## amorphous SiO2 surface model (OH coverage = 4.1 nm⁻²), band of the skeletal bend at CH bonded to two C (mixed with the C-C stretch of CH bonded to two C; skeletal bend at C bonded to two C and Si; the highest in wavenumber of 3 such; one mode per cell) at the reacting site after the step O-H* + SiPh(OMe)3 → O-SiPh(OMe)2* + MeOH, 1.5 nm² supercell
GGA-PBEsol results
remark: such values missed their lab check in r2SCAN+rVV10; one small patch, and a learned potential made the glass; the product may have lower forms
harmonic wavenumber: 990 cm-1

## monoclinic HfO2 in P21/c, migration of the In interstitial, path: the lowest for long-range travel within one plane, charge +3
r²SCAN results
remark: a rival form or path lies close; it may have changed its form; not checked against measurements
migration barrier at +2% biaxial strain in the (001) plane: 2.289 eV

## the gas-phase reaction AlH2F → AlH2 + F
r²SCAN-D4//PBE0-D3(BJ) results
remark: not checked against measurements
reaction enthalpy at 298 K: 646.9 kJ/mol

## gaseous Ta(NH2), name: amidotantalum
ωB97M-V without VV10//ωB97X-D3(BJ) results
dipole moment: 0.78 D

## OH-terminated a-MoO3 (4.1 OH/nm²) as a model for molybdenum native oxide, reaction HfCp(NMe2)3 → Hf(C5H5)(NMe2)2* + NMe2* (HfCp(NMe2)3 = (cyclopentadienyl)tris(dimethylamido)hafnium), 1.46 nm² supercell, gas pressure 10 Pa
transition-state theory on HSE06-D3(BJ)//r²SCAN+rVV10 results
remark: r2SCAN+rVV10 missed its lab check on sticking probabilities; a lower path may exist; an electron probably moves on adsorption; its electronic state is in doubt; one patch of a glass that a learned potential made; the path was followed in a higher electronic state; the product can fall back, so it assumes a further step that takes 1 s; with estimated vibrations
log10 of the net rate per site in s⁻¹, ignoring competing reactions (150 °C): -0.4
log10 of the net rate per site in s⁻¹, ignoring competing reactions (250 °C): -2.1
log10 of the net rate per site in s⁻¹, ignoring competing reactions (350 °C): -4.5
log10 of the net rate per site in s⁻¹, ignoring competing reactions (450 °C): -6.2

## amorphous mixed oxide of indium, gallium and zinc in the atomic proportions 1:1:4, O atom (bonded to 1 Ga and 3 Zn; 3.18 Å from the defect) at an O vacancy (charge 0; the missing O was bonded to 1 In and 3 Zn; nearest metals Zn at 1.5 Å, Zn at 1.7 Å, Zn at 1.8 Å, In at 2.3 Å and Zn at 3.3 Å)
r²SCAN results
remark: not checked against measurements; a learned potential made the glass; with the core hole its sign may differ
initial-state O 1s binding-energy shift (relative to its element's mean in the defect-free film): -0.17 eV
initial-state O 1s binding-energy shift (relative to the same atom without the defect): 0.13 eV

## InGaZnO4 in the amorphous phase, Zn atom (neighbours O at 1.91, 1.91 and 2.06 Å; nearest metal Ga at 3.05 Å; 2.19 Å from the defect) at an O vacancy (charge +2; the missing O was bonded to 1 In and 3 Zn; nearest metals Zn at 2.2 Å, In at 2.2 Å, Zn at 2.4 Å, Zn at 2.5 Å and Zn at 3.3 Å)
r²SCAN results
remark: such values missed their lab check; a learned potential made the glass
quadrupole coupling C_Q of ⁶⁷Zn: 38.9 MHz
field-gradient asymmetry η: 0.78

## protonolysis reaction GaF3(g) + HCl(g) → GaClF2(g) + HF(g)
CCSD(T)//ωB97X-D3(BJ) results
remark: the same calculation in ωB97M-V missed its lab check on activation energies; its basis overbinds saddles with such heavy atoms, so the barrier is probably too low
activation enthalpy at 298 K (from separated reactants, singlet path): -30.5 kJ/mol

## Rh(C2H5)(CO)2* on Rh(111)
rev-vdW-DF2 results
remark: this method missed its lab check
formation energy (against Rh(s), CH4(g), H2O(g) and H2(g)): 3.34 eV

## PtAl in P213, antisite disorder, long-range order parameter 0.75, where 1 is ordered and 0 random
GGA-PBEsol results
typical distance from Al to the nearest Al: 2.78 Å
typical distance from Al to the nearest Pt: 2.51 Å
typical distance from Pt to the nearest Pt: 2.81 Å

## Gd-doped polar orthorhombic ZrO2 (Pca2₁) with Gd on 18.8% of cation sites and charge-compensating vacancies on 4.69% of O sites, zero stress, single Zr26Gd6O61 SQS, single domain, axis 1 ∥ long axis, axis 3 ∥ P (fluorite reference)
HSE results
remark: not checked against measurements; the polar phase is strongly distorted; a more distorted form of the stress-free polar phase is lower; linear only in small strains
piezoelectric constant d31: 0.6 pm/V
piezoelectric constant d32: -1.2 pm/V
piezoelectric constant d15: 2.0 pm/V
piezoelectric constant d24: 11.1 pm/V

## NH2/NH3-terminated AlN(0001), with NH2 on 3/4 and NH3 on 1/4 of the topmost Al atoms, bis(acetylacetonato)dioxomolybdenum adsorbed, 1.00 nm² surface unit cell
transition-state theory on rev-vdW-DF2//r²SCAN+rVV10 results
remark: not checked against measurements; crowded by its periodic images; the polar slab has an unscreened field
Arrhenius activation energy of molecular desorption (250 °C): 0.79 eV
log10 of the rate constant of molecular desorption in s⁻¹ (150 °C): 9.6
log10 of the rate constant of molecular desorption in s⁻¹ (250 °C): 11.4
log10 of the rate constant of molecular desorption in s⁻¹ (350 °C): 12.6

## beta-Si3N4, Mn substitutional on Si (MnSi), charge -1, spin 2, about Cs symmetry, nucleus: Si with 4 N at 1.67 to 1.75 Å, 3.08 Å from the atom with the most spin, mean of 4 alike
r²SCAN on HSE06 geometries results
remark: the isotropic part lacks core polarization
isotropic ²⁹Si hyperfine coupling a: -5.26 MHz
axial ²⁹Si hyperfine coupling b (A∥ = a + 2b): -0.55 MHz

## TiSi2 in Cmcm, free-standing 0.55 nm diameter [001] nanowire, 6 atoms per repeat, as Ti2Si4
r²SCAN results
remark: magnetic here, unlike the bulk, perhaps spuriously
largest atomic magnetic moment: 0.71 μB
lowest atomic magnetic moment (negative if opposed to the largest): -0.03 μB
net sum of the atomic magnetic moments (per 6-atom cell): 1.30 μB

## isolated Na⁰–Cs⁰ atom pair, sodium projectile, cesium target at rest, energies in the laboratory system, classical scattering by the repulsive branch of the lowest state identified
scalar-relativistic r²SCAN results
remark: not checked against measurements; the basis may hold a barely bound electron too tightly
nuclear stopping cross section (at 3519 eV): 467 eV Å²

## amorphous In-Ga-Zn oxide (In:Ga:Zn = 3:2:1), Ga atom (bonded to 4 O; 3.51 Å from the defect) at interstitial H (charge -1; as a hydroxyl; nearest metals In at 2.6 Å, In at 2.7 Å, In at 2.9 Å, In at 2.9 Å and Ga at 3.2 Å)
r²SCAN results
remark: such values missed their lab check; a learned potential made the glass; it may ionize in a larger cell; metals trap two of the electrons, and in HSE06 such forms are almost never as stable as charge +1
quadrupole coupling C_Q of ⁷¹Ga: -8.6 MHz
field-gradient asymmetry η: 0.85

## bare W(110), N atom (in C5H16NSi2; bonded to H and 2 Si, and to W of the surface) of reacted SiMe3(NHSiMe3) (split into C5H16NSi2 (on W) and CH3 (on W)), coverage 0.88 per nm²
RPBE ΔSCF on r²SCAN+rVV10 geometries results
remark: its lab check passed, but had no case like this; other products may be lower
core-level N 1s binding energy (from the Fermi level, calibrated to one measured line): 398.28 eV

## Cu in Fm-3m, Al-Cl complex formed by replacing two Cu atoms with one Al and one Cl, 108-site supercell, 2.94 Å apart, on lattice sites 2.53 Å apart, sharing no host neighbours
PBEsol on rescaled r²SCAN geometries results
remark: the same calculation in r2SCAN missed its lab check on indium's pairs in Cu and Ag
binding energy (positive if they attract): -0.091 eV

## CH2CH adsorbed on Ni(111)
rev-vdW-DF2 results
remark: this method missed its lab check
formation energy (against CH4(g) and H2(g)): 1.82 eV

## Mg-Zr co-doped wurtzite GaN with 8.33% Mg and 8.33% Zr on the cation sites, zero pressure, single Ga40Mg4Zr4N48 SQS realization, uniform (no nucleation or domain walls) switching through the layered hexagonal structure
HSE06 on r²SCAN+rVV10 geometries results
theoretical band gap (at the transition state): 2.56 eV

## CaMgSi2O6 glass, reaction Ca-O + H2O → Ca-OH + H-O of one molecule with one Ca-O bond, for a single typical 2.27 Å bond, target Ca 6-fold coordinated by O, leaving O attached to 1 Si and 2 Ca at 117° and 135° to the bond
PBE0-D3(BJ) on r²SCAN+rVV10 geometries results
remark: the same calculation in r2SCAN+rVV10 missed its lab check on reaction energies; a learned potential made the glass; other bonds change too; the search is unsure in glasses with a metal; the attacked bond doesn't fully break
reaction energy (from the free gas and the empty glass, negative if favourable): 0.54 eV

## electron-impact dissociative attachment of SnH3 gas forming SnH2 and H⁻
CCSD(T)//ωB97X-D3(BJ) results
remark: not checked against measurements
thermochemical threshold energy at 0 K: 1.29 eV

## am-Al2O3 with a surface OH concentration of 7.2 per nm², surface O atom (bonded to H and Al, and to Si of the adsorbate; 0.1 Å below the adsorbate-free surface's top heavy atom) beside intact adsorbed SiMeCl3, adsorbed at a surface density of 0.90 × 10¹⁴ per cm²
r²SCAN ΔSCF on r²SCAN+rVV10 geometries results
remark: its lab check passed, but had no case like this; one small patch, and a learned potential made the glass; the surface is metastable, as it has a lower form; at best metastable, as a reacted form is lower; a bond of the surface opens
core-level O 1s binding energy (from the vacuum level of the adsorbate-free surface, calibrated to one measured line): 538.52 eV
core-level O 1s binding-energy shift (relative to the substrate's own line): 2.49 eV
initial-state part of the O 1s shift (relative to the substrate's own line): 1.99 eV
final-state (screening) part of the O 1s shift (relative to the substrate's own line): 0.50 eV

## monoclinic (P21/c) Hf0.5Zr0.5O2 with Sc on 12.5% of the cation sites and compensating vacancies on 3.12% of the O sites, clamped to the polar phase's (001) plane at -2% biaxial strain, in its own lowest orientation, one quasi-random Hf14Zr14Sc4O62 cell
r²SCAN results
remark: not checked against measurements
shortest edge of the pseudocubic cell: 4.953 Å
middle edge of the pseudocubic cell: 5.130 Å
longest edge of the pseudocubic cell: 5.386 Å